At the HSEsol+SOC level, the (010) surface of Ta4Ga2N in Pbam (14.7 Å film) shows a work function Φ of 4.48 eV.

At the optB88-vdW level, the WCs$_{2}$Br$_{6}$(111) surface in Fm$\bar{3}$m (film thickness 12.2 Å) shows a work function Φ of 4.18 eV.

According to DFT (r2SCAN), Hf<sub>6</sub>PtSe<sub>2</sub> (10-10) in P-62m (12.8 Å film) has a work function Φ of 3.79 eV.

At the r2SCAN+D3(BJ) level, Mg<sub>2</sub>Rh<sub>3</sub>In (010) in Cmmm (13.2 Å film) shows a work function Φ of 4.35 eV.